TiTaMo2 (space group Fm-3m) by r²SCAN → volume 16.3 Å³/atom
CoNiAl2 (space group P21), at 3 GPa by optB88-vdW → density of states within about 0.2 eV of the Fermi level 0.735 states/eV per atom
ilmenite-type ZnSiO3 (space group R-3) by WC → energy relative to the C2/m structure -108.2 meV/atom
CaSn3Se2S2 (space group P4/mmm), biaxially strained by +1% in the (001) plane by GGA-PBEsol → strain normal to the (001) plane -0.239 %